{"compound": "chalcopyrite AgGaS2", "system": "Ag–Ga antisite pair, charge: 0", "method": "r2SCAN", "E_f (close antisite pair) [eV]": 1.85}
{"compound": "WC-type RuB", "system": "B–Ru antisite pair, charge: 0", "method": "r2SCAN", "E_f (close antisite pair) [eV]": 10.39}
{"compound": "Th3Au3Pb4", "space_group": "I-43d", "system": "Au–Pb antisite pair, charge: 0", "method": "r2SCAN", "E_f (close antisite pair) [eV]": 1.22}
{"compound": "α-Nb2C", "space_group": "Pnma", "system": "C–Nb antisite pair, charge: 0", "method": "r2SCAN", "remark": "ends as another defect, in which an exchanged atom lies far from the site that it was given", "E_f (close antisite pair) [eV]": 11.45}